Ti₂Ru₃Ir₃Al₄ [Imm2] by rev-vdW-DF2 -> near-Fermi-level density of states (DOS, window half-width ≈ 0.4 eV) 0.275 states/eV per atom
Ti₂CN [P3m1], substitutional vanadium impurity at the Ti site (site 6 of 6), 1 out of 24 by DFT-r2SCAN -> near-Fermi-level density of states (DOS, window half-width ≈ 0.4 eV) 0.285 states/eV per atom, spin polarization near E_F 1.56 %, largest local magnetic moment (spin contribution) 1.590 μB
Ti₂RhNiSb₂ [R3m], neutral Ni-site vacancy (VNi), simulation box of 24 atoms by DFT-r2SCAN -> near-Fermi-level density of states (DOS, window half-width ≈ 0.4 eV) 0.457 states/eV per atom
Zr₅Pb₃Sn [P6₃/mcm], substitutional Al impurity at the Sn site (AlSn), 1 out of 4 by DFT (LDA) -> near-Fermi-level density of states (DOS, window half-width ≈ 0.4 eV) 0.648 states/eV per atom